r²SCAN (VASP) gives Si on In's site at the intrinsic stacking fault on (111) in InAs (space group F-43m) (charge +1, relative to its site in the bulk on the polar fault's lower-energy side) (remark: not checked against measurements; uncertain by about 0.005 eV from the potential step across the fault) an E$_{site}$ at d = 0.4 Å from the fault center (cation-face side, hexagonal layer) of 0.026 eV, a segregation energy E$_{seg}$ (negative if favourable) in locally hexagonal stacking, 3.1 Å from the fault centre on the anion-face side of 0.053 eV, a relative energy of the site with local cubic stacking 4.0 Å from the fault midplane on the cation-face side of -0.007 eV and a relative energy of the site with local cubic stacking 11.1 Å from the fault midplane on the cation-face side of 0.000 eV.
ωB97M-V//ωB97X-D3(BJ) gives gaseous Ta(NH2)2⁺ (cation of: diamidotantalum) (remark: a ground state's spin is unsure) a ground-state spin multiplicity (2S + 1) of 3.
r2SCAN gives the 11 O atoms (those within 4 Å of the defect) at an O vacancy (charge +2; the missing O was bonded to 1 In and 3 Ga; nearest metals Ga at 2.2 Å, In at 2.3 Å, Ga at 2.5 Å, Ga at 2.6 Å and Ga at 3.0 Å) in amorphous In-Ga-Zn-O (In:Ga:Zn = 1:3:2) (remark: not checked against measurements; a learned potential made the glass; without the cell's charged background, about 0.2 eV higher per unit of positive charge) a mean O 1s binding energy shift in the initial-state approximation, relative to the same atoms without the defect of 0.08 eV.
r²SCAN+rVV10 gives antipolar orthorhombic (Pbca) ZrO$_{2}$ doped with 3.12 cat.% Ba, charge-compensated by oxygen vacancies on 1.56% of the O sites (in-plane lattice fixed to the polar phase's (111) plane at -1% biaxial strain, most stable orientation of this phase, one Zr$_{31}$BaO$_{63}$ special quasirandom structure) an effective CN of Ba of 7.1, an average bond distance of Ba to its bonded neighbors of 2.614 Å, an effective CN of Zr of 6.7, an average bond distance of Zr to its bonded neighbors of 2.142 Å, an effective CN of O of 3.3 and an average bond distance of O to its bonded neighbors of 2.141 Å.
optB88-vdW//rev-vdW-DF2 predicts that the reaction AlH(N(CH3)2)2* → Al(N(CH3)2)2* + H* on Al-terminated γ-TiAl(110) (remark: this method puts whole depositions too far uphill) has a ΔE$_{r}$ (each adsorbed species calculated separately) of -0.31 eV.
r2SCAN gives a $\mathrm{Hf_{Nb}}$ center in B-niobium pentoxide (remark: this charge state isn't settled) a distance between Hf and its nearest neighbor O in the +1 charge state of 1.94 Å and a displacement of Hf from the lattice site in charge state +1 of 0.19 Å.
transition-state theory with Eckart tunneling on ωB97M-V//ωB97X-D3(BJ) gives vapor-phase H$_{2}$O addition to VOCl$_{3}$ producing V(OH)$_{2}$Cl$_{3}$ (remark: not checked against measurements; may be far slower at low pressure) a log₁₀ reaction probability per collision (100 °C, high-pressure limit) of -24.0, a log₁₀ reaction probability per collision (200 °C, high-pressure limit) of -20.0, a log₁₀ reaction probability per collision (300 °C, high-pressure limit) of -17.3 and a log₁₀ reaction probability per collision (400 °C, high-pressure limit) of -15.3.
r2SCAN predicts that Cu interstitial in a-Y$_{2}$O$_{3}$ (q = -1, average of the lowest-energy sites of the cells) (remark: this method missed its lab check; a learned potential made the glass; charge or spin leaves the guest in some cells) has a minimum interatomic distance to Cu of 1.88 Å.
r²SCAN+rVV10 predicts that Ca-doped SrTiO$_{3}$ perovskite (4 Ca replacing Sr per 8 f.u.) (one quasi-random cell, (001) film clamped to the lattice of SrRuO3, space group Pm) (remark: not checked against measurements; for one orientation of the dopants) has an average length of the bonds to strontium of 2.686 Å, a shortest nearest-neighbour bond length at Sr sites of 2.472 Å, an effective coordination number (ECN) of strontium of 10.3, a largest Sr displacement magnitude u$_{max}$ from ideal positions of 0.13 Å, an average length of the bonds to calcium of 2.511 Å and a shortest nearest-neighbour bond length at Ca sites of 2.373 Å.
scalar-relativistic PBE0 gives an isolated pair of neutral Be and Mg atoms (lowest electronic state found, relative to the separate atoms) (remark: not checked against measurements) an energy relative to the separated atoms at R = 0.6 Å of 101.7 eV, an energy relative to the separated atoms at R = 0.7 Å of 62.55 eV, an energy relative to the separated atoms at R = 0.8 Å of 40.78 eV, an energy relative to the separated atoms at R = 0.9 Å of 28.19 eV, an energy relative to the separated atoms at R = 1 Å of 20.52 eV and an energy relative to the separated atoms at R = 1.1 Å of 15.52 eV.
r²SCAN+rVV10 gives monolayer α-In$_{2}$Se$_{3}$ (at -4% biaxial strain, uniform polarization reversal at fixed lattice, starting with the fourfold metal below and sixfold above, s is the path length over all atoms) (remark: not checked against measurements) a height of the middle anion above the metals' mean at s = 2.93 Å of 0.00 Å, a height of the middle anion above the metals' mean at s = 3.38 Å of -0.07 Å, a height of the middle anion above the metals' mean at s = 3.85 Å of -0.18 Å, a height of the middle anion above the metals' mean at s = 4.29 Å of -0.27 Å, a height of the middle anion above the metals' mean at s = 4.69 Å of -0.33 Å and a height of the middle anion above the metals' mean at s = 5.08 Å of -0.37 Å.
HSE06-D3(BJ)//r²SCAN+rVV10 with a CCSD(T) cluster correction gives the etch step (*O)3SiCl + HF(g) + H2O(g) → (*O)3SiF + HCl(g) + H2O(g) (HF replacing Cl, with H2O as the proton's relay) on α-cristobalite SiO2(101) with 4.9 single silanols per nm² (1.63 nm² cell) (remark: r2SCAN+rVV10 missed its lab check on barriers) a ΔE‡ relative to the adsorbed reactants of 1.22 eV, a transition-state energy minus the sum of the isolated reactant energies of 0.09 eV and an overall barrier height (greatest energy of any state above any preceding one, desorption steps included) of 1.22 eV.
HSE06+D3(BJ) gives an O dangling bond (one Al back-bond) near the a-Al$_{2}$O$_{3}$/1L-MoS$_{2}$ interface (0.3 Å deep in a-Al$_{2}$O$_{3}$, measured from interface 2) (remark: one site in one model; the carrier is trapped on other atoms nearby; this method missed its lab check) an isotropic HFCC (95Mo) of the atom with the largest spin population, charge state 0 of 13.3 MHz.
rev-vdW-DF2 predicts that the reaction AlHF* → AlF* + H* on Al/Ni-terminated NiAl(110) (remark: this method puts whole depositions too far uphill) has a ΔE$_{r}$ (each adsorbed species calculated separately) of -0.18 eV.
r²SCAN+rVV10//rev-vdW-DF2 predicts that Pt(CH$_{3}$)(CO)$_{2}$* → Pt(CO)$_{2}$* + CH$_{3}$* on Si-terminated PtSi(011) (lattice parameters b < a < c) (remark: this method puts whole depositions too far uphill) has a ΔE$_{r}$ (each adsorbed species calculated separately) of -1.92 eV.
harmonic transition-state theory on rev-vdW-DF2 gives the elementary step CH$_{2}$* → CH* + H* on CH-precovered Ir(111) (7.8 CH/nm²) (surface cell area 1.03 nm²) (remark: this method missed its lab check on clean surfaces' barriers) a log₁₀ of the forward rate constant k$_{f}$ (s⁻¹) at 200 °C of 11.2, a log₁₀ of the forward rate constant k$_{f}$ (s⁻¹) at 300 °C of 11.5, a log₁₀ of the forward rate constant k$_{f}$ (s⁻¹) at 400 °C of 11.8 and a log10 of the reverse rate constant in s⁻¹ at 300 °C, per site at unit coverages of 8.5.
DD-PBE0 on HSE06 geometries predicts that a $\mathrm{Ni_{Hf}}$ center in monoclinic hafnium oxide (charge +2, spin 1, about C1 symmetry, nucleus: O with 3 Hf at 2.14 to 2.20 Å, 2.58 Å from the atom with the most spin) (remark: a lower, rearranged state exists) has a ¹⁷O Fermi contact term of -23.5 MHz, an anisotropic part b of the ¹⁷O hyperfine interaction (A∥ = a$_{iso}$ + 2b) of -59.2 MHz, a ¹⁷O C$_{Q}$ of -12.4 MHz and a net unpaired spin inside the atomic Voronoi polyhedron of 0.754 electrons.
HSE06 predicts that Sc/H co-substituted polar orthorhombic HfO$_{2}$, Sc at 3.12% of the cation sublattice and H at 1.56% of the anion sublattice (unstressed, one Hf$_{31}$ScO$_{63}$H special quasi-random structure, single-domain, long axis labelled 1, positive 3 along the polarization relative to the fluorite parent phase) (remark: not checked against measurements) has an e33 of -1.22 C m⁻², an e31 of -1.77 C m⁻², an e32 of -1.37 C m⁻², an e15 of -0.30 C m⁻² and an e24 of 0.50 C m⁻².
DD-r²SCAN predicts that a $\mathrm{Au_{In}}$ center in c-indium oxide (energetically preferred configuration in each charge state) (remark: not checked against measurements) has a ΔV$_{rel}$ (q = +2, E$_{F}$ = E$_{V}$) of -2.3 Å^3, a ΔV$_{rel}$ (q = +2, E$_{F}$ = E$_{C}$) of 9.1 Å^3, a slope of defect formation energy vs. (001) biaxial tensile strain, charge state +2, Fermi level at VBM of 27 meV/%, a strain derivative of the defect formation energy for uniaxial stress along [110] (tensile strain positive), charge state +2, E$_{F}$ at the VBM, minimum over defect orientations of -4 meV/% and a formation energy change per unit tensile strain under [110] uniaxial stress, highest value over orientations, q = +2, E$_{F}$ at the valence band maximum of 23 meV/%.
transition-state theory on ωB97M-V//r²SCAN+rVV10 predicts that the reaction Ru(EtCp)(NC4H4) → RuC11H13N(H)* (in which the surface's O-H bond parts, with what it took from the surface in brackets; Ru(EtCp)(NC4H4) = (ethylcyclopentadienyl)(pyrrolyl)ruthenium) on amorphous Ta$_{2}$O$_{5}$ surface with an OH density of 4.7 nm⁻² (at a gas pressure of 10 Pa, in a 1.27 nm² simulation cell) (remark: r2SCAN+rVV10 missed its lab check on sticking probabilities; no saddle was found; one patch of a glass that a learned potential made; the path is probably at a poor site; the slab has a lower form) has a log10 of the one-way (forward) rate per site in s⁻¹ at 250 °C, with no reverse reaction of 4.2.
scalar-relativistic MP2 gives an isolated system of one neutral lithium atom and one neutral yttrium atom (pair energy minus the sum of the isolated-atom energies, lowest state found) (remark: not checked against measurements) an energy relative to the separated atoms at R = 2 Å of 1.271 eV, an energy relative to the separated atoms at R = 2.2 Å of 0.682 eV and an energy relative to the separated atoms at R = 2.4 Å of 0.352 eV.
PBEsol predicts that tetragonal HfO$_{2}$:Ce (P42/nmc, Ce at 6.25% of cations) (in-plane lattice fixed to the polar phase's (111) plane at +2% biaxial strain, most stable orientation of this phase, one Hf$_{30}$Ce$_{2}$O$_{64}$ special quasirandom structure) (remark: not checked against measurements; the tetragonal cell is distorted, and is tetragonal only on average) has a pseudocubic short-axis length of 5.081 Å, a second-longest pseudocubic lattice parameter of 5.119 Å and a max(a$_{pc}$, b$_{pc}$, c$_{pc}$) of 5.216 Å.
PBEsol predicts that the Al adatom on Al-terminated D023 Al3Zr(112) (non-reconstructed surface, lowest-γ termination) (remark: not checked against measurements) has an effective formation energy at 300 °C relative to the stoichiometric bulk crystal of 0.52 eV.
RPBE//rev-vdW-DF2 predicts that the reaction IrCl(CO)3* + AlH3* → Ir(CO)3* + AlH3Cl* on Al/Ir-terminated IrAl(110) (remark: this method puts whole depositions too far uphill; a bond is so stretched that an adsorbate may be little more than its pieces) has a ΔE$_{r}$ (each adsorbed species calculated separately) of -1.29 eV.
PBEsol predicts that Cu3Sn (space group P63/mmc) (r2SCAN structure) has a ballistic conductance per unit area across the (0001) plane of 0.722 ×10¹⁵ S/m², a ballistic conductance per unit area across the (10$\bar{1}$0) plane of 0.739 ×10¹⁵ S/m², a ballistic conductance per unit area across the (11$\bar{2}$0) plane of 0.758 ×10¹⁵ S/m² and a ballistic conductance per unit area across the (10$\bar{1}$1) plane of 0.769 ×10¹⁵ S/m².
CCSD(T)//PBE0-D3(BJ) predicts that the gas-phase reaction Si(NCO)4 + H2O → Si(NCO)3(OH) + HNCO (remark: not checked against measurements) has a ΔH(298 K) of reaction of -14.7 kJ mol⁻¹.
B3LYP-D4/C-PCM gives the intermediate in the aqueous cleavage of the Al-O bond of [Al(OH)3-OSi(OH)3]⁻ (a cluster model of a silicate of Al) by HCl (3 further explicit waters, etchant at 1 mol/L, its parts already together, a path on which the metal first binds the new group; at this point: with the bond whole and a new group other than water on the metal) an internuclear distance of the scissile Al–O bond to the leaving group of 2.016 Å, an Al–Cl distance to the incoming group of 2.428 Å and an angle between the newly formed bond and the leaving-group bond of 179 degrees.
r²SCAN+rVV10 gives the reaction [C4H7O]* + Ru(EtCp)2 → EtCp* + [C4H7O]Ru(EtCp)* (Ru(EtCp)2 = bis(ethylcyclopentadienyl)ruthenium) at a full inhibitor layer of butanal (bound by butanal → C4H7O* + ½ H2; 4.0 per nm²) on bare W(110) (1.48 nm² cell) (remark: not checked against measurements; from a constrained structure, not a true saddle) a transition-state level, with the zero of energy at the separated reactants of 4.92 eV and a transition-state energy relative to the adsorbed state of 5.60 eV.
PBEsol ΔSCF on r²SCAN+rVV10 geometries gives a Si atom (bonded to 4 O, and to Ru of the surface) of intact adsorbed Si(OEt)4 on pristine RuAl(110) (adsorbate coverage of 1.00 per nm²) (remark: its lab check passed, but had no case like this; at best metastable, as a reacted form is lower) a Si 2p3/2 core-electron binding energy (CEBE) from E$_{F}$ on a scale anchored to one measured line of 101.21 eV.
rev-vdW-DF2 gives Rh(C$_{2}$H$_{4}$)$_{2}$* → Rh(C$_{2}$H$_{4}$)* + C$_{2}$H$_{4}$* on Al/Rh-terminated RhAl(110) a Rh-C separation at the saddle point for the dissociating bond of 3.42 Å, a rigid-slab imaginary frequency at the first-order saddle point, given as a positive number of 47 cm-1, a net QTAIM charge on the adsorbate in the transition state of -0.72 e and a ZPE difference between transition state and initial state of -0.02 eV.
rev-vdW-DF2 predicts that the surface reaction Mo(OH)(a) → MoO(a) + H(a) on the Si termination of hexagonal MoSi$_{2}$(10$\bar{1}$1) has an O-H separation at the saddle point for the dissociating bond of 1.37 Å, a rigid-slab imaginary frequency at the first-order saddle point, given as a positive number of 1353 cm-1, a net QTAIM charge on the adsorbate in the transition state of -0.11 e and a ZPE difference between transition state and initial state of -0.15 eV.
HSE06 on r²SCAN geometries gives an In atom (bonded to 5 O; 3.33 Å from the defect) at interstitial H (charge +1; as a hydroxyl; nearest metals Zn at 2.4 Å, Ga at 2.5 Å, Ga at 2.6 Å, In at 2.8 Å and In at 3.0 Å) in a-InGaZnO$_{4}$ (low density, 4.75 g/cc) (remark: such values missed their lab check, which had only other elements; a learned potential made the glass; includes a lasting rearrangement of the glass) an indium-115 quadrupolar coupling C_Q of -173 MHz.